Calculated properties

Task: estimate the r2SCAN result for Y2RuAl3 (space group P63/mmc, No. 194) (remark: metallic, and in good metals electrons carry most of the heat).
Answer: Pugh ratio (K/G) 1.59, speed of longitudinal sound waves 6.08 km s⁻¹, transverse sound velocity 3.56 km s⁻¹, Debye sound velocity v_D 3.94 km s⁻¹, θ_D 439 K and theoretical minimum κ_L 1.0 W/(m·K)